Simulation summary

Compound & Symmetry & Case & Method & Result \\
\hline
langasite-type HfGa$_{5}$La$_{3}$O$_{14}$ & - & - & r²SCAN & u$_{rms}$ of La along c at 298 K 0.078 Å; root-mean-square displacement of lanthanum perpendicular to the c axis at 298 K 0.081 Å; u$_{rms}$ of Ga along c at 298 K 0.070 Å; root-mean-square displacement of gallium perpendicular to the c axis at 298 K 0.080 Å; u$_{rms}$ of Hf along c at 298 K 0.063 Å; root-mean-square displacement of hafnium perpendicular to the c axis at 298 K 0.074 Å \\
GaAuSe$_{2}$ & P4$_{2}$/m & absolute temperature 300 K & r2SCAN+rVV10 & lattice contribution to the thermal conductivity parallel to a 1.6 W/mK; lattice thermal conductivity along [010] 1.6 W/mK; LTC along the c-axis 4.1 W/mK \\